DFT results

According to r²SCAN, a neutral Hf vacancy in Heusler Pd2HfAl (Fm-3m) (Hf-rich) has a formation enthalpy of 0.68 eV.
According to r²SCAN+rVV10, a neutral O-site vacancy (V_O) in C17H15CdNO6 (C2/c) (Wyckoff position 8f (0.03, 0.35, 0.58), in the O-rich limit) has a formation enthalpy of 1.80 eV.
According to r²SCAN, a neutral P-site vacancy (V_P) in TiRuP (P-62m) (Wyckoff position 1a at (0, 0, 0), P-rich limit) has a formation enthalpy of 2.62 eV.
At the r²SCAN level, a neutral In vacancy in In6IrO12 (R-3) (In-rich) shows a formation enthalpy of 7.97 eV.
According to r²SCAN+rVV10, a neutral Bi-site vacancy (V_Bi) in Sr6Bi3O2 (I4/mmm) (4e site (0, 0, 0.18), under Bi-rich conditions) has a formation enthalpy of 0.94 eV.
According to r²SCAN, a neutral Si-site vacancy (V_Si) in Hf3Co2Si3 (Cmcm) (Wyckoff position 8f (0, 0.11, 0.04), in the Si-rich limit) has a formation enthalpy of 3.39 eV.
At the r²SCAN+U level, a neutral O-site vacancy (V_O) in CaTi2O4 (Cmcm) (Wyckoff position 4a at (0, 0, 0), O-rich limit) shows a formation enthalpy of 6.51 eV.
At the r²SCAN level, a neutral Ba-site vacancy (V_Ba) in BaNd2O4 (Pnma) (Ba-rich) shows a formation enthalpy of 7.83 eV.
According to r²SCAN, a neutral In-site vacancy (V_In) in SrPdIn (Pnma) (In-rich) has a formation enthalpy of 1.72 eV.
At the r²SCAN level, a neutral Ge-site vacancy (V_Ge) in ordered BeGe0.5Si0.5As2 (I-4) (Ge-rich) (remark: ends as As on Ge's site beside a vacancy of As) shows a formation enthalpy of 2.86 eV.
According to r²SCAN, a neutral La-site vacancy (V_La) in LaYPd2Ga2 (P-3m1) (La-rich) has a formation enthalpy of 3.07 eV.
According to r²SCAN, a neutral Ga-site vacancy (V_Ga) in Mg2Ir5GaB2 (P4/mbm) (Ga-rich) has a formation enthalpy of 3.07 eV.
At the r²SCAN level, a neutral S-site vacancy (V_S) in BaCoOS (Cmcm) (S-rich) shows a formation enthalpy of 4.08 eV.
At the r²SCAN level, a neutral Ge-site vacancy (V_Ge) in TaRhGe (Pnma) (Ge-rich) shows a formation enthalpy of 2.94 eV.
According to r²SCAN, a neutral Al vacancy in Zr2Al4C5 (R-3m) (site 6c at 0 0 0.09, Al-rich) has a formation enthalpy of 3.20 eV.
At the r²SCAN level, a neutral N-site vacancy (V_N) in hexagonal Ni3N (N-rich) shows a formation enthalpy of 0.85 eV.